Calculated properties

Calculations on the Si(111)–RhSi interface, with S segregation with r2SCAN yield an interface energy per unit area of 0.89 J/m².
With r2SCAN, we obtain for the InAlAs2(110)–Ni2Si interface an interface energy per unit area of 1.47 J/m².
Calculations on the β-Ga2O3(-201)–TaAl3 interface with r2SCAN yield an interface energy per unit area of -2.33 J/m².
Calculations on the diamond(100)–Mo2C interface with r2SCAN yield an interface energy per unit area of 4.56 J/m².
With r2SCAN, we obtain for the 4H-SiC(000-1)–Ti2In5 interface an interface energy per unit area of 1.48 J/m².
Calculations on Gd3Si5 on Si(110), with segregated Sc with r2SCAN yield an interface energy per unit area of 0.36 J/m².
Calculations on the AlGaN2(0001)–ScCo interface with r2SCAN yield an interface energy per unit area of 0.60 J/m².
With r2SCAN, we obtain for the 4H-SiC(0001)–TiAl3 interface an interface energy per unit area of 1.56 J/m².
Calculations on the GaN(000-1)–Eu interface with r2SCAN yield an interface energy per unit area of -0.31 J/m².
With r2SCAN, we obtain for the Si(110)–ErAs interface an interface energy per unit area of 1.19 J/m².
With r2SCAN, we obtain for the InGaAs2(110)–W5Si3 interface an interface energy per unit area of 1.60 J/m².
With r2SCAN, we obtain for LaPd5 on InP(001) an interface energy per unit area of -0.44 J/m².
With r2SCAN, we obtain for ScSi on Si(110), with segregated Er an interface energy per unit area of 0.27 J/m².
With r2SCAN, we obtain for SrSi on Si(110), with segregated C an interface energy per unit area of 0.72 J/m².
With r2SCAN, we obtain for the GaP(100)–CoSi2 interface an interface energy per unit area of 1.20 J/m².
With r2SCAN, we obtain for the Si(111)–HfSi2 interface, with Se segregation an interface energy per unit area of 0.96 J/m².